crystal  system  method  remark  d_min(N_ads-Hf_surf) [Å]  shortest H···F hydrogen-bond distance (surface O-H donor) [Å]  largest adsorption-induced change in F-N bond length [Å]
NF3 on the hydroxylated (001) facet of monoclinic-phase HfO2 bearing 7.6 bridging OH nm⁻²  molecular adsorption, coverage 0.95 nm⁻²  r2SCAN+rVV10  at best metastable, as a reacted form is lower in r2SCAN+rVV10  2.81  2.12  -0.022